Simulation summary

r2SCAN predicts that Am2O2Br (C2/m, no. 12) has a net spin moment of 2.60 μ_B/atom.
r2SCAN predicts that K2PtNpO6 (I4/mmm, no. 139) has a net spin moment of 0.10 μ_B/atom.
r2SCAN predicts that Cu3InO6 (Cmmm, no. 65) has a net spin moment of 0.00 μ_B/atom.
r2SCAN predicts that Co3InB (Pm-3m) has a net spin moment of 0.00 μ_B/atom.
r2SCAN+rVV10 gives Ag3PtI2Cl6 (C2/m, no. 12) a net spin moment of 0.00 μ_B/atom.
r2SCAN predicts that CrMnAs2 (P-3m1) has a net spin moment of 1.73 μ_B/atom.
r2SCAN+U predicts that Cs2GeVF6 (Fm-3m, no. 225) has a net spin moment of 0.30 μ_B/atom.
r2SCAN+rVV10 predicts that SrEuH2I2 (P4mm, no. 99) has a net spin moment of 1.17 μ_B/atom.
r2SCAN+U gives BaCrV2O8 (P-3m1, no. 164) a net spin moment of 0.00 μ_B/atom.
r2SCAN+U+rVV10 gives Mn3GeBr8 (R-3m, no. 166) a net spin moment of 0.00 μ_B/atom.
r2SCAN predicts that Sc6Fe2Ga (Immm, no. 71) has a net spin moment of 0.23 μ_B/atom.
r2SCAN+U gives Sr5Mn4O10(CO3) (Pm) a net spin moment of 0.00 μ_B/atom.
r2SCAN+rVV10 predicts that LiTl3U3Se8 (R-3m, no. 166) has a net spin moment of 0.00 μ_B/atom.
r2SCAN predicts that KPuN2 (R-3m) has a net spin moment of 0.75 μ_B/atom.
r2SCAN predicts that ZrTi2Zn9 (R-3m) has a net spin moment of 0.00 μ_B/atom.
r2SCAN predicts that LuPu2O6 (Immm, no. 71) has a net spin moment of 0.78 μ_B/atom.
r2SCAN gives PuSbO5 (C2/c, no. 15) a net spin moment of 0.00 μ_B/atom.
r2SCAN gives Fe2PdP (Cmcm, no. 63) a net spin moment of 0.00 μ_B/atom.
r2SCAN predicts that VNi5Pt2 (Pbam, no. 55) has a net spin moment of 0.29 μ_B/atom.
r2SCAN predicts that CoU2S5 (C2/c, no. 15) has a net spin moment of 0.62 μ_B/atom.
r2SCAN gives Ni5GaSi (P4/mmm, no. 123) a net spin moment of 0.04 μ_B/atom.
r2SCAN+U predicts that CsCeNb2O7 (P4/mmm, no. 123) has a net spin moment of 0.00 μ_B/atom.
r2SCAN gives ScTiIr (P-62m, no. 189) a net spin moment of 0.00 μ_B/atom.
r2SCAN predicts that SrLaO2(O2) (Cm) has a net spin moment of 0.17 μ_B/atom.
r2SCAN+rVV10 predicts that KBa2P (R3m) has a net spin moment of 0.19 μ_B/atom.
r2SCAN gives Mg14FeZn (P-6m2) a net spin moment of 0.00 μ_B/atom.
r2SCAN predicts that Hf2Ti3Sn (Fmmm) has a net spin moment of 0.00 μ_B/atom.
r2SCAN gives CuPtO2 (Pmna, no. 53) a net spin moment of 0.00 μ_B/atom.
r2SCAN gives VCo3 (P63/mmc) a net spin moment of 0.47 μ_B/atom.
r2SCAN gives Cu2Ni3Se8 (C2/m, no. 12) a net spin moment of 0.00 μ_B/atom.
r2SCAN+rVV10 predicts that Fe3At8 (C2/m, no. 12) has a net spin moment of 0.00 μ_B/atom.
r2SCAN predicts that YbAgGe (P-62m, no. 189) has a net spin moment of 0.14 μ_B/atom.